Calculated properties

Compound & System & Method & Remark & −E_form per atom of the adsorbed cluster, relative to isolated adatoms (positive = stable) [eV] & Formation energy per atom with respect to bulk metal [eV] & Eb/n relative to isolated gas-phase atoms (positive = bound) [eV] \\
\hline
cluster of 2 Ta atoms on Si(111) terminated by a single H on each top Si atom & lowest energy found, reactions with the surface allowed & rev-vdW-DF2 & the same calculation in r2SCAN+rVV10 missed its lab check; it reacts with the surface, and a lower structure may well be missing & 0.82 & 2.71 & 5.54 \\